r2SCAN+rVV10 gives ordered GaAs$_{0.8}$P$_{0.2}$ [C222$_1$, #20] a net spin moment of 0.0 μB/atom.
r²SCAN gives B19 WIr a D$_{calc}$ of 20.99 g/cm^3, an energy above the convex hull of competing phases of -26 meV atom⁻¹, an E$_{coh}$ per atom of 7.85 eV/atom and a DOS at the Fermi level of 0.59 per eV per atom.
r²SCAN predicts that Y3In2 [P4/mbm] has an average volume per atom of 29 Å³/atom.
HSEsol gives Cs4Ag2VPS8 [P1] a theoretical minimum vertical gap between the valence and conduction bands of 2.58 eV, a D$_{calc}$ of 3.66 g/cm^3 and an energy above the convex hull of competing phases of 12 meV atom⁻¹.
r²SCAN predicts that Rh$_5$B$_2$ [P$\bar{6}$m2, #187] (no spin) has an average volume per atom of 12 Å³/atom.
r²SCAN gives MgTaO3 [Pnma] a net spin moment of 0.0 μB/atom.
r2SCAN+U predicts that CrO (chromium(II) oxide) [P4$_2$/mmc, #131] has a modulus of rigidity of 39 GPa and a modulus of elasticity of 109 GPa.
r²SCAN predicts that AgGaSiO5 [P1] has a maximum local magnetic moment of 0.56 μ_B, a volume magnetization μ$_{0M}$ of 0.00 T, a magnitude of the spin polarization at the Fermi level of 87 % and a min(E$_{non}$-FM) − E$_{FM}$ of -14 meV per magnetic atom.
r²SCAN predicts that Sr3Al5P [Amm2] has an E$_{form}$ of -0.5 eV/atom.
In experiments on BP (F-43m), the cohesive energy is 984 kJ/mol (heats of formation). In experiments on BP (sphalerite, F-43m), the density is 2.9 g/cm³ (low-temperature form). r²SCAN predicts that wurtzite boron phosphide has a D$_{calc}$ of 2.97 g/cm^3, an energy above the convex hull of competing phases of 14 meV atom⁻¹ and an E$_{coh}$ per atom of 5.26 eV/atom.
HSE06 gives ZrNBr [Pmmn] a theoretical bandgap energy of 2.9 eV.
r²SCAN predicts that ScNiCuAl [F-43m] has a modulus of rigidity of 55 GPa and a modulus of elasticity of 144 GPa.